1. GaNi3 [Pm-3m]: DFT (r2SCAN) ΔHf -0.28 eV atom⁻¹
2. Nd8Y4Mg4O20BrCl3 [P1]: hybrid DFT (HSE06) (remark: 4f levels left out) calculated smallest direct gap 5.45 eV
3. AlReMo2 [Fm-3m]: DFT (r2SCAN) mean atomic volume 15.0 Å3/atom
4. (110) Bi3PbIn4 surface [I4/mcm]: r2SCAN+rVV10 surface energy σ 0.55 J m-2
5. Sn4ZrAl2O13 [P2/m]: hybrid DFT (HSE06) ΔHf -2.30 eV atom⁻¹
6. ReSb5O28S4 [R3]: r2SCAN+rVV10 mean atomic volume 12.2 Å3/atom
7. Be2BPN4 [Pc]: DFT (r2SCAN) electronic contribution to the dielectric constant from r2SCAN 4.40
8. As2Se3 [P2_1/c], carriers: holes: HSE06 with spin-orbit coupling where it matters, averaged at 300 K, over all directions direction-averaged hole mass from HSE06 0.57 m0
9. ZrSc3P4 [C2/m]: RPBE RPBE-calculated oxygen adsorption energy ΔE_O* 0.41 eV
10. Sn2TeBr2 [R-3m]: HSE06+D3 calculated smallest direct gap 1.51 eV, calculated band gap including spin-orbit coupling 1.37 eV, mass density 5.44 g/cm3, formation energy with respect to competing phases 59 meV/atom
11. Bi5La3O12 [I-43m]: DFT (r2SCAN) K0 55 GPa
12. (10-10) IrZrAs surface [P6_3mc]: DFT (r2SCAN) surface energy σ 1.80 J m-2
13. Zn5SCl4 [I4_1/a]: hybrid DFT (HSE06) calculated band gap Eg 3.10 eV
14. BeHfO3 [Pnma]: DFT (r2SCAN) mass density 9.02 g/cm3, formation energy with respect to competing phases 262 meV/atom, cohesive energy 6.95 eV atom⁻¹
15. (10-10) TiRaO3 surface [R3m]: r2SCAN+rVV10 surface energy σ 1.04 J m-2
16. V2Ba3S8 [C2/c]: hybrid DFT (HSE06) calculated smallest direct gap 2.14 eV, calculated band gap including spin-orbit coupling 2.14 eV
17. Mo2Ni6As2O17 [R32]: r2SCAN+U+rVV10 mass density 5.35 g/cm3
18. PdCuSi2O6 [Pmma]: r2SCAN+U+rVV10 ΔHf -2.02 eV atom⁻¹
19. Zr3In2C2Bi2 [R-3m]: DFT (r2SCAN) K0 60 GPa
20. (201) Ca2Ge7O16 surface [P-4b2]: DFT (r2SCAN) surface energy σ 1.07 J m-2
21. As2Se2S [Pnma], (100) surface: r2SCAN+D4 surface energy σ 0.16 J m-2
22. Ti4Au2N3 [P-3m1], compare: mixture: BEEF-vdW against the same mixture relaxed again ΔE vs. competing-phase mixture (BEEF-vdW) 7 meV/atom
23. (101) TiZr3C4 surface [C2/m]: DFT (r2SCAN) surface energy σ 1.68 J m-2
24. CaRh3Ga2 [P6/mmm], (30-31) surface: DFT (r2SCAN) workfunction 4.08 eV
25. AlNiLa3S7 [P6_3]: DFT (r2SCAN) K0 59 GPa
26. GaYSe2 [R-3m]: DD-r2SCANH with spin-orbit coupling calculated band gap Eg 1.10 eV
27. Na2VO3 [Cmc21]: DFT (r2SCAN) (remark: the magnetic order is undecided) magnetic moment 0.17 μ_B/atom
28. Ba4HfTi3O12 [I4mm]: hybrid DFT (HSE06) magnetic moment 0.00 μ_B/atom
29. Sn5Ga4Hf12B12 [P321]: DFT (r2SCAN) K0 150 GPa
30. Ta2Mg2SrBaN6 [Pmmn]: hybrid DFT (HSE06) calculated band gap Eg 2.34 eV
31. (210) Pd2B surface [Pa-3], slab: large: the study of adsorption in BEEF-vdW (on RPBE's structures) BEEF-vdW ensemble uncertainty in the H adsorption energy 0.11 eV, BEEF-vdW ensemble uncertainty in the S adsorption energy 0.21 eV, BEEF-vdW ensemble uncertainty in the adsorption energy difference between H and S 0.20 eV
32. (0001) Ca2Hg5Cd5O12H2Cl2 surface [R3m]: HSE06, as a correction to r2SCAN+rVV10 HSE06 ionization potential 8.68 eV, depth of the HSE06 conduction band edge below the vacuum level at the most stable surface 6.28 eV